| compound | case | theory | remark | shortest distance from the central silicon atom to a ligand oxygen atom [Å] | maximum centre-to-ligand Si–O distance [Å] | angle O-Si-O [°] |
|---|---|---|---|---|---|---|
| gaseous Si(OEt)2⁻ | doublet, anion of: diethoxosilicon | ωB97X-D3(BJ) | more diffuse functions might bind the anion more; the ion is at best metastable | 1.719 | 1.745 | 96 |
| gaseous SiO(OH) | name: hydroxooxosilicon | ωB97X-D3(BJ) | - | 1.525 | 1.631 | 127 |